DFT results

| Formula | Space group | Case | Theory | Remark | Result |
|---|---|---|---|---|---|
| tetragonal ReOCl4 | I4, no. 79 | - | r2SCAN+rVV10 | - | heat of formation -1.07 eV/atom |
| LaTh2PS4 | Pna21 | - | r2SCAN+rVV10 | the crystal is unstable | decomposition energy for release of solid S 1.77 eV per S atom |
| CuNb4N5 | P-6m2 | no spin | r2SCAN | - | calculated density 7.45 g/cm³; crystal binding energy relative to isolated atoms 6.33 eV/atom; DOS at EF 0.749 per eV per atom |
| triclinic Pt5Cu4Sb | P-1, no. 2 | - | r2SCAN | - | heat of formation -0.15 eV/atom |
| orthorhombic LiMn2FeF8 | Immm, no. 71 | - | PBE | - | heat of formation -2.41 eV/atom |
| orthorhombic Na2AuO | Pnnm, no. 58 | - | HSE06 | - | theoretical direct gap Eg^dir 2.13 eV |
| full-Heusler Ru2NbSn | - | - | PBE | - | maximum local moment m_max 0.25 μ_B; saturation magnetisation μ_0M_s 0.10 T; abs(P(EF)) 36 %; E(lowest non-FM order) − E(FM) 1 meV per magnetic atom |
| monoclinic NiFeO(AsO4) | C2/c, no. 15 | - | r2SCAN+U | - | maximum local moment m_max 3.98 μ_B; saturation magnetisation μ_0M_s 0.00 T; E(lowest non-FM order) − E(FM) -58 meV per magnetic atom |
| rhombohedral Na4V2(PO4)3 | R-3c, no. 167 | - | r2SCAN | the magnetic order is undecided | maximum local moment m_max 1.89 μ_B; saturation magnetisation μ_0M_s 0.24 T; abs(P(EF)) 100 % |
| LiRhGe | P4/nmm | - | r2SCAN | - | atomic volume 16.7 A^3/atom |
| rhombohedral CoTcF6 | R-3, no. 148 | - | r2SCAN+U | - | E_AFM − EFM at the same geometry -28.1 meV per magnetic atom; shift in FM stabilisation energy relative to antiparallel order for each 1% of volume expansion 1.67 meV per magnetic atom; volume change on going from antiparallel to parallel spin order 2.22 %; ratio of local moment magnitudes in the ferromagnetic state to those in the antiferromagnetic state 1.01; absolute value of the change in E(↑↓) − E(↑↑) for a volume expansion of 1% 1.67 meV per magnetic atom; magnitude of the volume change needed to make the two magnetic orders degenerate 16.7 % |
| antiferroelectric sodium cyanide | - | - | HSE06 | - | theoretical Eg 6.88 eV |